First-principles data

1. the gas-phase reaction B(NEtMe)3 → BH(NEtMe)2 + MeN=CHMe: transition-state theory on r2SCAN-D4//PBE0-D3(BJ) (remark: not checked against measurements) log10 of the high-pressure rate constant in s⁻¹ (200 °C) -16.0, log10 of the high-pressure rate constant in s⁻¹ (300 °C) -10.7, log10 of the high-pressure rate constant in s⁻¹ (400 °C) -7.0
2. the gas-phase reaction B(OEt)3 → B(OH)(OEt)2 + C2H4: transition-state theory on PBE0-D3(BJ) (remark: not checked against measurements) log10 of the high-pressure rate constant in s⁻¹ (200 °C) -15.9, log10 of the high-pressure rate constant in s⁻¹ (300 °C) -10.6, log10 of the high-pressure rate constant in s⁻¹ (400 °C) -6.9
3. gas-phase reaction Ti(nBu)Cl3 → TiHCl3 + C4H8, C4H8: 1-butene: transition-state theory on PBE0-D3(BJ) (remark: not checked against measurements; the saddle lies below the separated products) log10 of the high-pressure rate constant in s⁻¹ (200 °C) -1.8, log10 of the high-pressure rate constant in s⁻¹ (300 °C) 0.8, log10 of the high-pressure rate constant in s⁻¹ (400 °C) 2.6
4. gas-phase reaction Hf(iBu)4 → HfH(iBu)3 + Me2C=CH2: transition-state theory on r2SCAN-D4//PBE0-D3(BJ) (remark: not checked against measurements; the saddle lies below the separated products) log10 of the high-pressure rate constant in s⁻¹ (200 °C) 1.8, log10 of the high-pressure rate constant in s⁻¹ (300 °C) 3.8, log10 of the high-pressure rate constant in s⁻¹ (400 °C) 5.2
5. gas-phase reaction SnCl3(OEt) → SnHCl3 + MeCHO: transition-state theory on CCSD(T)//PBE0-D3(BJ) (remark: not checked against measurements) log10 of the high-pressure rate constant in s⁻¹ (200 °C) -10.5, log10 of the high-pressure rate constant in s⁻¹ (300 °C) -6.3, log10 of the high-pressure rate constant in s⁻¹ (400 °C) -3.3
6. gas-phase reaction GeH3(hmds) → GeH2 + SiMe3(NHSiMe3), hmds: bis(trimethylsilyl)amido: transition-state theory on r2SCAN-D4//PBE0-D3(BJ) (remark: not checked against measurements) log10 of the high-pressure rate constant in s⁻¹ (200 °C) -9.9, log10 of the high-pressure rate constant in s⁻¹ (300 °C) -5.8, log10 of the high-pressure rate constant in s⁻¹ (400 °C) -3.0
7. gas-phase reaction W(NEt2)5 → W(NHEt)(NEt2)4 + C2H4: transition-state theory on ωB97M(2)//PBE0-D3(BJ) (remark: not checked against measurements) log10 of the high-pressure rate constant in s⁻¹ (200 °C) -17.0, log10 of the high-pressure rate constant in s⁻¹ (300 °C) -11.7, log10 of the high-pressure rate constant in s⁻¹ (400 °C) -7.9
8. gas-phase reaction Ga(NEtMe)3 → GaH(NEtMe)2 + MeN=CHMe: transition-state theory on CCSD(T)//PBE0-D3(BJ) (remark: not checked against measurements) log10 of the high-pressure rate constant in s⁻¹ (200 °C) -5.8, log10 of the high-pressure rate constant in s⁻¹ (300 °C) -2.5, log10 of the high-pressure rate constant in s⁻¹ (400 °C) -0.2
9. gas-phase reaction Ti(iPr)(NMe2)3 → TiH(NMe2)3 + propene: transition-state theory on CCSD(T)//PBE0-D3(BJ) (remark: not checked against measurements) log10 of the high-pressure rate constant in s⁻¹ (200 °C) -3.7, log10 of the high-pressure rate constant in s⁻¹ (300 °C) -0.8, log10 of the high-pressure rate constant in s⁻¹ (400 °C) 1.2
10. gas-phase reaction GaMe2(nPr) → GaHMe2 + propene: transition-state theory on ωB97M(2)//PBE0-D3(BJ) (remark: not checked against measurements) log10 of the high-pressure rate constant in s⁻¹ (200 °C) -3.2, log10 of the high-pressure rate constant in s⁻¹ (300 °C) -0.4, log10 of the high-pressure rate constant in s⁻¹ (400 °C) 1.6
11. the gas-phase reaction GaEtCl2 → GaHCl2 + C2H4: transition-state theory on PBE0-D3(BJ) (remark: not checked against measurements) log10 of the high-pressure rate constant in s⁻¹ (200 °C) -9.3, log10 of the high-pressure rate constant in s⁻¹ (300 °C) -5.5, log10 of the high-pressure rate constant in s⁻¹ (400 °C) -2.7
12. the gas-phase reaction ZnEtCl → ZnHCl + C2H4: transition-state theory on r2SCAN-D4//PBE0-D3(BJ) (remark: not checked against measurements) log10 of the high-pressure rate constant in s⁻¹ (200 °C) -10.0, log10 of the high-pressure rate constant in s⁻¹ (300 °C) -5.9, log10 of the high-pressure rate constant in s⁻¹ (400 °C) -3.1
13. gas-phase reaction BiH2(CF3) → BiH + CHF3: transition-state theory on PBE0-D3(BJ) (remark: not checked against measurements; the products need a change of spin) log10 of the high-pressure rate constant in s⁻¹ (200 °C) -4.4, log10 of the high-pressure rate constant in s⁻¹ (300 °C) -1.3, log10 of the high-pressure rate constant in s⁻¹ (400 °C) 0.9
14. gas-phase reaction SnMe3(OMe) → SnHMe3 + HCHO: transition-state theory on ωB97M-V//PBE0-D3(BJ) (remark: not checked against measurements) log10 of the high-pressure rate constant in s⁻¹ (200 °C) -11.4, log10 of the high-pressure rate constant in s⁻¹ (300 °C) -7.1, log10 of the high-pressure rate constant in s⁻¹ (400 °C) -4.1
15. gas-phase reaction MoHCl3 → MoCl2 + HCl: transition-state theory on PBE0-D3(BJ) (remark: not checked against measurements; the products need a change of spin) log10 of the high-pressure rate constant in s⁻¹ (200 °C) -13.1, log10 of the high-pressure rate constant in s⁻¹ (300 °C) -8.2, log10 of the high-pressure rate constant in s⁻¹ (400 °C) -4.9
16. gas-phase reaction MoHI3 → MoI2 + HI: transition-state theory on PBE0-D3(BJ)//ωB97M-V (remark: not checked against measurements; the products need a change of spin) log10 of the high-pressure rate constant in s⁻¹ (200 °C) -11.9, log10 of the high-pressure rate constant in s⁻¹ (300 °C) -7.3, log10 of the high-pressure rate constant in s⁻¹ (400 °C) -4.1
17. gas-phase reaction Sc(OiPr)3 → ScH(OiPr)2 + Me2CO: transition-state theory on PBE0-D3(BJ) (remark: not checked against measurements; the saddle lies below the separated products; a lower saddle may have been missed) log10 of the high-pressure rate constant in s⁻¹ (200 °C) -6.5, log10 of the high-pressure rate constant in s⁻¹ (300 °C) -2.0, log10 of the high-pressure rate constant in s⁻¹ (400 °C) 1.1
18. gas-phase reaction BMe2(NHEt) → BMe2(NH2) + C2H4: transition-state theory on PBE0-D3(BJ) (remark: not checked against measurements) log10 of the high-pressure rate constant in s⁻¹ (200 °C) -25.3, log10 of the high-pressure rate constant in s⁻¹ (300 °C) -18.5, log10 of the high-pressure rate constant in s⁻¹ (400 °C) -13.7
19. the gas-phase reaction Ru(EtCp)Et(CO)2 → Ru(EtCp)H(CO)2 + C2H4: transition-state theory on ωB97M-V//PBE0-D3(BJ) (remark: not checked against measurements) log10 of the high-pressure rate constant in s⁻¹ (200 °C) -8.6, log10 of the high-pressure rate constant in s⁻¹ (300 °C) -4.7, log10 of the high-pressure rate constant in s⁻¹ (400 °C) -2.0
20. gas-phase reaction Ta(NtBu)H(NEtMe)2 → Ta(NtBu)(NEtMe) + HNEtMe: transition-state theory on CCSD(T)//PBE0-D3(BJ) (remark: not checked against measurements; the saddle lies below the separated products) log10 of the high-pressure rate constant in s⁻¹ (200 °C) -15.9, log10 of the high-pressure rate constant in s⁻¹ (300 °C) -9.7, log10 of the high-pressure rate constant in s⁻¹ (400 °C) -5.5
21. the gas-phase reaction As(NHMe)3 → AsH(NHMe)2 + HN=CH2: transition-state theory on r2SCAN-D4//PBE0-D3(BJ) (remark: not checked against measurements) log10 of the high-pressure rate constant in s⁻¹ (200 °C) -8.0, log10 of the high-pressure rate constant in s⁻¹ (300 °C) -4.3, log10 of the high-pressure rate constant in s⁻¹ (400 °C) -1.7
22. gas-phase reaction GaH2(CF3) → GaH + CHF3: transition-state theory on ωB97M(2)//PBE0-D3(BJ) (remark: not checked against measurements) log10 of the high-pressure rate constant in s⁻¹ (200 °C) -15.5, log10 of the high-pressure rate constant in s⁻¹ (300 °C) -10.4, log10 of the high-pressure rate constant in s⁻¹ (400 °C) -6.8
23. gas-phase reaction AlH2(NEtMe) → AlH2(NHMe) + C2H4: transition-state theory on PBE0-D3(BJ) (remark: not checked against measurements) log10 of the high-pressure rate constant in s⁻¹ (200 °C) -20.5, log10 of the high-pressure rate constant in s⁻¹ (300 °C) -14.5, log10 of the high-pressure rate constant in s⁻¹ (400 °C) -10.3
24. gas-phase reaction Zr(NHiPr)(NMe2)3 → Zr(NH2)(NMe2)3 + propene: transition-state theory on ωB97M-V//PBE0-D3(BJ) (remark: not checked against measurements) log10 of the high-pressure rate constant in s⁻¹ (200 °C) -18.4, log10 of the high-pressure rate constant in s⁻¹ (300 °C) -12.9, log10 of the high-pressure rate constant in s⁻¹ (400 °C) -9.0